Calculated properties

ZnGaInO<sub>4</sub> (P2/m), complex formed by a N substitutional on O and a N substitutional on O (N<sub>O</sub>–N<sub>O</sub>), Ga and Zn ordered in rows, charge +1, spin 1/2, on the O site with 2 Ga and 2 Zn at a mean 1.99 Å and the O site with 2 Ga and 2 Zn at a mean 1.99 Å, about C2h symmetry, nucleus: In with 6 O at 2.17 to 2.22 Å, 5.34 Å from the atom with the most spin, mean of 4 alike; PBEsol on HSE06 geometries (remark: the isotropic part lacks core polarization); isotropic hyperfine coupling constant a<sub>iso</sub> for ¹¹⁵In: 4.17 MHz; ¹¹⁵In anisotropic HF coupling A<sub>aniso</sub> (A∥ = A<sub>iso</sub> + 2A_aniso): 0.26 MHz
bixbyite In<sub>2</sub>O<sub>3</sub> (Ia-3), Te substitutional on O (Te<sub>O</sub>), charge +1, spin 1/2, about C1 symmetry, nucleus: In with 6 O at 2.16 to 2.21 Å, 5.2 Å from the atom with the most spin; HSE06 hybrid DFT (remark: this charge is never the stable one; the isotropic part lacks core polarization); isotropic hyperfine coupling constant a<sub>iso</sub> for ¹¹⁵In: 45.3 MHz; ¹¹⁵In anisotropic HF coupling A<sub>aniso</sub> (A∥ = A<sub>iso</sub> + 2A_aniso): 1.51 MHz
beta-Ga2O3 (C2/m), Ca on Ga's site next to In on Ga's site, charge +1, spin 1, on the Ga site with 6 O at a mean 2.00 Å and the Ga site with 6 O at a mean 2.00 Å, about C1 symmetry, nucleus: In with 6 O at 2.07 to 2.22 Å, part of the defect, 3.76 Å from the atom with the most spin; DD-PBE0 on HSE06 geometries (remark: the isotropic part lacks core polarization); isotropic hyperfine coupling constant a<sub>iso</sub> for ¹¹⁵In: -1.45 MHz; ¹¹⁵In anisotropic HF coupling A<sub>aniso</sub> (A∥ = A<sub>iso</sub> + 2A_aniso): 0.22 MHz
InP, As substitutional on In (As<sub>In</sub>), charge +1, spin 1/2, about Td symmetry, nucleus: In with 4 P at 2.55 to 2.56 Å, 4.93 Å from the atom with the most spin, mean of 6 alike; DD-PBE0 on HSE06 geometries (remark: the isotropic part lacks core polarization); isotropic hyperfine coupling constant a<sub>iso</sub> for ¹¹⁵In: 4.58 MHz; ¹¹⁵In anisotropic HF coupling A<sub>aniso</sub> (A∥ = A<sub>iso</sub> + 2A_aniso): 0.13 MHz